YZn3As3 (P63/mmc, No. 194) by r²SCAN => distance to the next valence band 0.00 eV
Ca2ZnMoN4 (Pmn21, No. 31) by r²SCAN => distance to the next valence band 0.00 eV
In5GaF8 (I-4, No. 82) by r²SCAN => distance to the next valence band 0.00 eV
InBr3 (R-3) by r2SCAN+rVV10 => distance to the next valence band 0.00 eV
RbTl(CO3)2 (C2/c, No. 15) by r²SCAN => distance to the next valence band 0.00 eV
LaAu3F12 (R-3c, No. 167) by r²SCAN => distance to the next valence band 0.00 eV
Cs2MgH4 (I4/mmm, No. 139) by r²SCAN => distance to the next valence band 0.23 eV
Fr2PtH2 (I4/mmm, No. 139) by r2SCAN+rVV10 => distance to the next valence band 0.16 eV
molybdenum trioxide (P63, No. 173) by r²SCAN => distance to the next valence band 0.12 eV
BiAsSe3 (P21/m, No. 11) by r2SCAN+rVV10 => distance to the next valence band 0.15 eV
LaBiS3 (P21/c, No. 14) by r2SCAN+rVV10 => distance to the next valence band 0.01 eV
Li2ErSbS4 (P2/m) by r²SCAN => distance to the next valence band 1.55 eV